Simulation summary

Task: estimate the r2SCAN+rVV10 result for the reaction [C6H17N2Si]* + Ru(dmpd)2 → dmpd* + [C6H17N2Si]Ru(dmpd)* (Ru(dmpd)2 = bis(2,4-dimethylpentadienyl)ruthenium) at a full inhibitor layer of bis(dimethylamino)dimethylsilane (bound by SiMe2(NMe2)2 → SiC6H17N2* + ½ H2; 1.9 per nm²) on clean Ru(0001) surface (1.57 nm² surface unit cell) (remark: not checked against measurements; from a constrained structure, not a true saddle).
Answer: transition-state energy (relative to the separated reactants) 2.96 eV and activation barrier (from the adsorbed state) 3.76 eV

Q: What does optB88-vdW//r2SCAN+rVV10 give for the reaction [C2H3O2]* + MoO2Br2 → Br* + [C2H3O2]MoO2Br at a full inhibitor layer of acetic acid (bound by AcOH + OH* → C2H3O2* + H2O; 3.4 per nm²), less one molecule per cell, on amorphous SiO2 with 4.1 OH per nm² (1.45 nm² cell) (remark: not checked against measurements; one patch of a glass that a learned potential made; the slab has a lower form)?
A: The transition-state energy (relative to the separated reactants) is 0.91 eV, the activation barrier (from the adsorbed state) is 1.76 eV, the reaction energy (from the separated reactants to the adsorbed products) is -0.37 eV and the reaction energy (from the separated reactants to the separated products) is 0.52 eV.

Q: What does ωB97M-V//r2SCAN+rVV10 give for the reaction [C2H2N3]* + HfCl4 → Cl* + [C2H2N3]HfCl3 at a full inhibitor layer of 1,2,4-triazole (bound by triazole + NH2* → C2H2N3* + NH3; 3.4 per nm²) on amorphous Si3N4 with 4.3 NH2 and 4.3 NH per nm² (1.16 nm² cell) (remark: not checked against measurements; its edge-sharing tetrahedra may be unusually reactive; one patch of a glass that a learned potential made; the slab has a lower form)?
A: The transition-state energy (relative to the separated reactants) is 0.49 eV, the activation barrier (from the adsorbed state) is 2.29 eV, the reaction energy (from the separated reactants to the adsorbed products) is -0.74 eV and the reaction energy (from the separated reactants to the separated products) is 0.19 eV.

Q: What does r2SCAN+rVV10 give for the reaction O-H* + GeCl4 → O-GeCl3* + HCl on amorphous Al2O3 with 7.2 OH per nm² (1.11 nm² cell) (remark: this method missed its lab check on barriers; one patch of a glass that a learned potential made; the slab has a lower form)?
A: The transition-state energy (relative to the separated reactants) is -0.67 eV.

Task: estimate the rev-vdW-DF2//r2SCAN+rVV10 result for the reaction [C11H19O2]* + HfCl4 → Cl* + [C11H19O2]HfCl3* at a full inhibitor layer of 2,2,6,6-tetramethyl-3,5-heptanedione (enol) (bound by Hthd + OH* → C11H19O2* + H2O; 1.7 per nm²) on a-HfO2 with a surface OH coverage of 6.7 per nm² (1.19 nm² surface unit cell) (remark: not checked against measurements; an unconfirmed saddle; one patch of a glass that a learned potential made).
Answer: transition-state energy (relative to the separated reactants) 0.20 eV and activation barrier (from the adsorbed state) 0.55 eV

Task: estimate the rev-vdW-DF2//r2SCAN+rVV10 result for the reaction [C4H9S]* + SiH3(NiPr2) → NiPr2* + [C4H9S]SiH3 (SiH3(NiPr2) = (diisopropylamino)silane) at a full inhibitor layer of butanethiol (bound by BuSH → C4H9S* + ½ H2; 5.9 per nm²) on clean Mo(110) surface (1.54 nm² surface unit cell) (remark: not checked against measurements; from a constrained structure, not a true saddle).
Answer: transition-state energy (relative to the separated reactants) 7.15 eV and activation barrier (from the adsorbed state) 7.53 eV

Q: What does r2SCAN+rVV10 give for the reaction AlEt3 → AlEt2* + Et* (AlEt3 = triethylaluminium) on clean W(110) surface (1.13 nm² surface unit cell) (remark: this method missed its lab check on barriers; a lower path may exist; the saddle may be that of another motion)?
A: The transition-state energy (relative to the separated reactants) is -2.72 eV and the largest barrier from a minimum on the path itself is 0.16 eV.

Task: estimate the rev-vdW-DF2//r2SCAN+rVV10 result for the reaction Hf(NMe2)4 → Hf(NMe2)3* + NMe2* (Hf(NMe2)4 = tetrakis(dimethylamido)hafnium) at a full inhibitor layer of aniline (bound by aniline → C6H6N* + ½ H2; 2.0 per nm²), less one molecule per cell, on clean Co(0001) surface (1.47 nm² surface unit cell) (remark: not checked against measurements; from a constrained structure, not a true saddle; the top may be a constrained point on the way into the layer).
Answer: transition-state energy (relative to the separated reactants) -0.96 eV

Q: What does optB88-vdW//r2SCAN+rVV10 give for the reaction O-H* + RuO4 → O* and (RuO4·H)* on TiN(111) capped by 1 ML O in the next-layer N positions, with one in three O bearing H (0.93 nm² surface unit cell) (remark: r2SCAN+rVV10 missed its lab check on barriers)?
A: The transition-state energy (relative to the separated reactants) is -3.06 eV.

Q: What does optB88-vdW//r2SCAN+rVV10 give for the reaction AlMe3 → AlMe2* + Me* (AlMe3 = trimethylaluminium) at a full inhibitor layer of acetic acid (bound by AcOH → C2H3O2* + ½ H2; 6.7 per nm²), less one molecule per cell, on clean Cu(111) surface (1.48 nm² surface unit cell) (remark: not checked against measurements; from a constrained structure, not a true saddle; the inhibitors move aside, over an unknown barrier; the true top may be higher)?
A: The transition-state energy (relative to the separated reactants) is -0.19 eV, the activation barrier (from the adsorbed state) is 0.83 eV and the shift of the transition-state energy by the inhibitor (inhibited less uninhibited surface, each at its best site) is 0.36 eV.

Task: estimate the optB88-vdW//r2SCAN+rVV10 result for the reaction [CH3O]* + Ru(tmm)(CO)3 → [CH3O]Ru(tmm)(CO)2* + CO (Ru(tmm)(CO)3 = tricarbonyl(trimethylenemethane)ruthenium) at a full inhibitor layer of trimethoxy(propyl)silane (bound by Si(nPr)(OMe)3 → SiC5H13O2* + CH3O*; 1.3 per nm²) on clean C54-TiSi2(001) (1.57 nm² surface unit cell) (remark: not checked against measurements; a higher saddle may lie on the way; a spectator ligand has slipped on or left its metal; an unconfirmed saddle; the slab has a lower form).
Answer: transition-state energy (relative to the separated reactants) 0.21 eV and activation barrier (from the adsorbed state) 1.10 eV

Task: estimate the r2SCAN+rVV10 result for the reaction O-H* + Hf(NMe2)4 → O-Hf(NMe2)3* + HNMe2 (Hf(NMe2)4 = tetrakis(dimethylamido)hafnium) at a full inhibitor layer of (dimethylamino)trimethylsilane (bound by SiMe3(NMe2) + H* → SiC3H9* + C2H7N; 3.9 per nm²) on a-Ta2O5 with a surface OH coverage of 4.7 per nm² (1.27 nm² surface unit cell) (remark: not checked against measurements; from a constrained structure, not a true saddle; one patch of a glass that a learned potential made; the slab has a lower form).
Answer: transition-state energy (relative to the separated reactants) 4.56 eV and activation barrier (from the adsorbed state) 5.25 eV